Calculated properties

Compound & Space group & System & Method & Remark & Result \\
\hline
bare monoclinic ZrO2(-111) & - & top Zr atom (originally bonded to 6 O) carrying 4 HCOO (the surface has 4 H on its O atoms), 1.33 nm² cell & r²SCAN+rVV10 & a state may be metastable & net Bader charge on the Zr atom 2.74 e; total net charge on the ligands (Bader) -3.01 e; outward displacement of the Zr atom 0.27 Å; minimum Zr-surface bond length 2.15 Å; remaining back-bond count of the Zr atom to the surface 5 \\
B1-phase GaN with Y occupying 50% of cation sites & - & σ = 0, single SQS configuration, Ga$_{24}$Y$_{24}$N$_{48}$ & r²SCAN+rVV10 & - & CN_eff(Ga) 3.8; average first-shell bond length of Ga 2.030 Å; CN_eff(Y) 5.6; average first-shell bond length of Y 2.371 Å; CN_eff(N) 4.0; average first-shell bond length of N 2.159 Å \\
polar orthorhombic HfO$_{2}$ (space group 29) with a cation-site Te fraction of 3.12% & - & stress-free, single Hf$_{31}$TeO$_{64}$ special quasirandom structure, collective polarization reversal through the nonpolar tetragonal intermediate & r²SCAN+rVV10 & - & volume per cation at the transition state 33.32 Å³; calculated E$_{gap}$ (at the transition state) 4.13 eV \\
the Ni vacancy on Al/Ni-terminated CsCl-type NiAl(211) & - & ideal cut & DFT-r2SCAN & this method missed its lab check on pure metals' adatoms & migration barrier parallel to [01$\bar{1}$] 1.69 eV; E$_{f}$ + E$_{m}$, diffusion ∥ [01$\bar{1}$], stoichiometric, 300 °C 1.91 eV \\
non-crystalline In-Zn oxide of metal composition In:Zn = 1:3 & - & O atom (bonded to 4 Zn; 3.18 Å from the defect) at an O vacancy holding one H (charge -1; as H on metal; the missing O was bonded to 1 In and 3 Zn; nearest metals Zn at 1.5 Å, Zn at 1.7 Å, Zn at 1.8 Å, Zn at 2.6 Å and Zn at 2.9 Å) & DFT-r2SCAN & such values missed their lab check; a learned potential made the glass; metals trap two of the electrons, and in HSE06 such forms are almost never as stable as charge +1 & C_Q (e²qQ/h) of ¹⁷O 2.09 MHz; electric field gradient asymmetry parameter 0.15 \\
Ni-doped m-ZrO$_{2}$ (P21/c), 3.12 cat% Ni, with 1.56% compensating O vacancies & - & σ = 0, single SQS configuration, Zr$_{31}$NiO$_{63}$ & r²SCAN+rVV10 & not checked against measurements & pseudocubic short-axis length 5.137 Å; intermediate-length cell edge in the pseudocubic setting 5.209 Å; long-axis lattice parameter of the pseudocubic cell 5.308 Å \\
elementary step *CH$_{3}$NH$_{2}$ → *CH$_{2}$NH$_{2}$ + *H on the Ni/Si-terminated (010) facet of NiSi in the cell setting with b < a < c & - & - & harmonic transition-state theory on RPBE//rev-vdW-DF2 & - & log10 of the forward rate constant in s⁻¹ at 200 °C -2.3; log10 of the forward rate constant in s⁻¹ at 300 °C 0.2; log10 of the forward rate constant in s⁻¹ at 400 °C 2.0; log10 k$_{b}$ (s⁻¹ per site, unit coverages) at 300 °C -1.3; log10 of the reactive sticking probability at 300 °C -10.8 \\
the Lu adatom on Al-terminated C15 Al2Lu(111) & - & ideal cut, lowest-energy termination & DFT-r2SCAN & this method missed its lab check on pure metals' adatoms; uses lower magnetic states in which it wasn't relaxed & hopping barrier 1.81 eV; ΔE$_{f}$ + ΔE$_{m}$ for diffusive transport, stoichiometric crystal at 300 °C 2.32 eV \\
Ca-doped m-Hf$_{0.5}$Zr$_{0.5}$O$_{2}$ (P21/c), 3.12 cat% Ca, with 1.56% compensating O vacancies & - & lattice-matched to the polar phase's (111) plane under +3% biaxial strain, own minimum-energy orientation, cation disorder from a single Zr$_{16}$Hf$_{15}$CaO$_{63}$ SQS & r²SCAN+rVV10 & - & CN_eff(Ca) 5.9; average first-shell bond length of Ca 2.288 Å; CN_eff(Hf) 6.6; average first-shell bond length of Hf 2.128 Å; CN_eff(Zr) 6.6; average first-shell bond length of Zr 2.141 Å \\
fluorinated alpha-Al$_{2}$O$_{3}$(0001), 15.3 F/nm² & - & reaction Al* + 3 F* + 2 HBr(g) → Al vacancy + AlFBr2(g) + 2 HF(g) at a top Al atom (originally bonded to 3 O and 3 F), surface unit cell of 1.37 nm² & rev-vdW-DF2//r²SCAN+rVV10 & r2SCAN+rVV10 missed its lab check on which materials etch & total reaction energy per atom removed 4.50 eV \\
4H-silicon carbide & - & vacant C lattice site, 4H phase, defect on the C h site, charge state +2, without free-carrier scattering, orientationally averaged & PBEsol (partly with r²SCAN force constants) + T-matrix and Boltzmann transport & the same calculation in r2SCAN missed its lab check on dopants that give free carriers; the defect's scattering is probably a little low; rough, as it's largely extrapolated to long waves; from a small supercell, whose images affect the defect strongly; a lower structure may have been missed; this charge state may not be the stable one & lattice thermal conductivity at 300 K for a defect concentration of 1 × 10²¹ cm⁻³ 67.0 W/mK \\
HfSiO$_{4}$ in the amorphous state & - & reaction Hf-O + H2 → Hf-H + H-O of one molecule with one Hf-O bond, one typical site: 2.07 Å bond, attacked Hf with 6 O neighbors, leaving O with 1 Si and 2 Hf neighbors, angles to the bond 100° and 141° & r²SCAN+rVV10 & this method missed its lab check on reaction energies; a learned potential made the glass; other bonds change too; the search is unsure in glasses with a metal; the attacked bond doesn't fully break & energy of reaction from the separated gas molecule and glass, negative when energetically favored 1.38 eV \\
wurtzite cadmium sulfide & - & substitutional nitrogen impurity at the sulfur site (N$_\text{S}$) & r²SCAN+rVV10 & this charge state isn't settled & Bader charge on N for defect charge state q = +3 -1.10 e; Bader charge on N for defect charge state q = +2 -1.17 e; Bader charge on N for defect charge state q = 0 -1.20 e; Bader charge on N for defect charge state q = -1 -1.36 e \\
the gas-phase reaction PCl2(OH) → PCl2 + OH & - & - & ωB97M-V//PBE0-D3(BJ) & not checked against measurements & ΔH$_{diss}$(298 K) of the bond 410.4 kJ mol⁻¹; reaction Gibbs energy, Δ$_{r}$G, at T = 298 K and p = 1 bar 364 kJ mol⁻¹; reaction Gibbs energy, Δ$_{r}$G, at T = 500 K and p = 1 bar 332 kJ mol⁻¹; reaction Gibbs energy, Δ$_{r}$G, at T = 700 K and p = 1 bar 301 kJ mol⁻¹ \\
Mo(111) with adsorbed CNH$_{2}$ & - & - & optB88-vdW//rev-vdW-DF2 & the same calculation in rev-vdW-DF2 missed its lab check & formation energy relative to CH$_{4}$(g), NH$_{3}$(g) and H$_{2}$(g) 0.59 eV \\
Pca2_1 HfO$_{2}$:(Y,Gd) with 3.12% Y and 3.12% Gd on the cation sublattice and 1.56% charge-compensating V_O on the O sublattice & - & all stresses relaxed to zero, one SQS model Hf$_{30}$YGdO$_{63}$, homogeneous (not domain-wall) switching with polar and spacer layers swapped & HSE06 on r²SCAN+rVV10 geometries & another path to the same state is lower; 4f levels left out & calculated E$_{gap}$ (at the transition state) 5.10 eV \\
a shorted capacitor of wurtzite GaN (0001) between Ti-ended TiC(111) electrodes & - & 8 cation planes thick, rock-salt TiC strained to fit the film, abrupt single-domain model & PBEsol with a finer k-mesh on r²SCAN+rVV10 geometries & the same calculation in r2SCAN+rVV10 missed its lab check; a band edge is near the Fermi level in r2SCAN+rVV10, so carriers may spill into the film; includes any change in the interface's bonding & electron barrier with polarization pointing away from the electrode minus that with it pointing toward the electrode -0.79 eV \\
Ni & Fm-3m & solute Ag on the (111) surface, unreconstructed, with the B step (close-packed, with a triangular microfacet), on the vicinal (332) surface with terraces 11.3 Å wide, one Ag per 7.3 Å of step, with Ag attached to the step as an adatom & RPBE on rescaled PBEsol geometries & - & Ag magnetic moment 0.0 μ_B \\
gas-phase dissociative ionization e⁻ + FeCpH → FeCp + H⁺ + 2 e⁻ & - & - & B2GP-PLYP-D3(BJ)//ωB97X-D3(BJ) & not checked against measurements; a ground state's spin is unsure & reaction threshold energy from thermochemistry at 0 K 16.62 eV \\
amorphous Si$_{2}$N$_{2}$O terminated with 1.7 NH$_{2}$, 3.4 OH and 3.4 NH groups per nm² & - & etch step (*NH)(*O)SiF2 + HCl(g) → (*O)SiClF2···*NH2 (HCl adding across the Si-N back bond; once the site has reacted with 1 HF), Si site with initial bond lengths Si–F 1.58 and 1.60 Å, Si–O 1.62 Å, Si–N 1.68 Å, 1.18 nm² cell & transition-state theory on HSE06-D3(BJ)//r²SCAN+rVV10 & r2SCAN+rVV10 missed its lab check on barriers; a higher saddle may lie on the way; a lower path may exist; its edge-sharing tetrahedra may be unusually reactive; one patch of a glass that a learned potential made; one site of one small amorphous model; other bonds change too; the saddle covers only a later part of the step; the surface is metastable, as it has a lower form & log10(r/s⁻¹) for barrier crossing per vacant site from the gas at 1 Torr and 25 °C 2.1; log10(r/s⁻¹) for barrier crossing per vacant site from the gas at 1 Torr and 250 °C 2.0; log10(r/s⁻¹) for barrier crossing per vacant site from the gas at 1 Torr and 600 °C 2.0; log10 of the barrier-crossing rate constant in s⁻¹ from the path's initial state at 25 °C 0.6; log10 of the barrier-crossing rate constant in s⁻¹ from the path's initial state at 250 °C 5.6; log10 of the barrier-crossing rate constant in s⁻¹ from the path's initial state at 600 °C 8.2 \\
Li–C pair (neutral atoms, isolated) & - & spin-polarized (unrestricted), lowest state found & scalar-relativistic r²SCAN & - & expectation value of S² at a separation of 0.6 Å 0.76; expectation value of S² at a separation of 0.7 Å 0.76; expectation value of S² at a separation of 0.8 Å 0.76; expectation value of S² at a separation of 0.9 Å 0.77; expectation value of S² at a separation of 1 Å 0.77; expectation value of S² at a separation of 1.1 Å 0.76 \\
α-cristobalite SiO$_{2}$(101) (4.9 single silanols/nm²) & - & ordered monolayer of the silanetriol C11H27NO3Si (O-H* + R-Si(OH)3 → O-Si(OH)2R* + H2O, R = 11-aminoundecyl), coverage 2.45 molecules nm⁻², 1 per surface cell & rev-vdW-DF2 & not checked against measurements; the silanes aren't cross-linked & grafting energy per molecule from the vapour onto the ungrafted surface (favourable when negative) -1.66 eV; area-normalized reaction energy with respect to the uncoated substrate and the vapor (negative values favorable) -4.1 eV/nm² \\
B-doped 3C-SiC (F-43m, 4.5×10²⁰ cm⁻³, 0.926% of Si sites substituted) & - & neutral dopants in a periodic supercell, undoped r2SCAN lattice parameters, without SOC & LAK on r²SCAN geometries & not checked against measurements & calculated undoped host band gap 2.135 eV \\
InP (F-43m) with C on 6.25% of the In sites (1.2×10²¹ cm⁻³) & - & periodic array of neutral dopants, at the undoped r2SCAN+rVV10 lattice, site symmetry 3m, no spin-orbit coupling & DFT-r2SCAN & not checked against measurements; another form is close in energy, and other methods may prefer it & mag. moment/dopant 1 μ_B; local magnetic moment of C 0.33 μ_B; magnetic moment on the nearest neighbors of C 0.03 μ_B \\
CoSi$_{2}$(111) (bare, Si-Co-Si termination) & - & C atom (in C2H6N; bonded to 3 H and N; one of 2 alike) of reacted Sn(NMe2)4 (split into C6H18N3Sn (on Co and Si) and C2H6N (on Si)), at a coverage of 0.91/nm² & RPBE ΔSCF on r²SCAN+rVV10 geometries & not checked against measurements; other products may be lower & work-function-corrected C 1s binding energy shift (adsorbate-free surface Φ added) from C bonded to 3 H and N in tetrakis(dimethylamido)tin(IV) vapour -0.52 eV \\
amorphous In-Ga-Zn-O (In:Ga:Zn = 1:1:4) & - & O atom (bonded to 3 In and 1 Zn; 3.75 Å from the defect) at interstitial H (charge -1; as a hydroxyl; nearest metals Ga at 2.5 Å, In at 2.5 Å, In at 2.6 Å, In at 2.7 Å and Zn at 2.8 Å) & DFT-r2SCAN & not checked against measurements; a learned potential made the glass; it may ionize in a larger cell; metals trap two of the electrons, and in HSE06 such forms are almost never as stable as charge +1; includes a lasting rearrangement of the glass; without the cell's charged background, about 0.2 eV higher per unit of positive charge; with the core hole its sign may differ & initial-state chemical shift of the O 1s binding energy from its mean in the defect-free film 0.13 eV; initial-state contribution to the O 1s binding energy shift, referenced to the same atom with no defect present 0.12 eV \\
a-Si:H supercell of composition H$_{12}$Si$_{108}$ (hydrogen atomic fraction 10%) & - & reaction Si-H + HF → Si-F + H2 of one molecule with one Si-H bond, at one 1.5 Å bond picked for a low product, with the attacked Si bonded to 1 H and 3 Si, and the leaving H to 1 Si & rev-vdW-DF2 on r²SCAN+rVV10 geometries & barely checked against measurements; a learned potential made the glass; probably about 0.2 eV too low, to judge by coupled cluster on molecules & energy barrier relative to the most stable pre-reaction complex at the bond 1.28 eV \\
wurtzite AlN & P63mc & C on N's site next to Li on Al's site, in its lowest form at each charge & DFT-HSE06 & not checked against measurements & formation energy relative to the unstrained crystal at -1.5% hydrostatic volume strain, charge -1, Fermi energy at the valence band edge 124 meV; formation energy relative to the unstrained crystal at +1.5% hydrostatic volume strain, charge -1, Fermi energy at the valence band edge -132 meV; formation enthalpy change of the defect in charge state -1 with -2% equibiaxial strain in the (001) plane, Fermi energy at the valence-band edge 642 meV; formation enthalpy change of the defect in charge state -1 with +2% equibiaxial strain in the (001) plane, Fermi energy at the valence-band edge -685 meV; formation energy relative to the unstrained crystal at -1% strain under [100] uniaxial stress, charge -1, Fermi energy at the valence band edge 120 meV; formation energy relative to the unstrained crystal at +1% strain under [100] uniaxial stress, charge -1, Fermi energy at the valence band edge -124 meV \\
gaseous FeCl(CO)3⁺ & - & quintet, cation of: tricarbonylchloroiron & B2GP-PLYP-D3(BJ)//ωB97X-D3(BJ) & - & E$_{el}$(S = 1) − E$_{el}$(S = 2) 0.54 eV \\
H atom elimination from PH$_{2}$(OH) upon gas-phase electron capture to leave the PH(OH)⁻ anion & - & - & CCSD(T)//ωB97X-D3(BJ) & not checked against measurements & reaction threshold energy from thermochemistry at 0 K 2.51 eV \\
non-crystalline Ga-Zn oxide of metal composition Ga:Zn = 5:1 & - & Ga atom (bonded to 5 O; to 4 O without the defect; 3.42 Å from the defect) at interstitial H (charge -1; as H on metal; nearest metals Ga at 1.6 Å, Ga at 2.1 Å, Ga at 3.0 Å, Ga at 3.1 Å and Zn at 3.3 Å) & HSE06 on r²SCAN geometries & such values missed their lab check; a learned potential made the glass; usually not the lowest form at this charge; includes a lasting rearrangement of the glass & gallium-71 quadrupolar coupling C_Q 12.5 MHz \\
the gas-phase dissociative ionization e⁻ + GaCl2I → GaClI⁺ + Cl + 2 e⁻ & - & - & CCSD(T)//ωB97X-D3(BJ) & not checked against measurements & reaction threshold energy from thermochemistry at 0 K 11.75 eV \\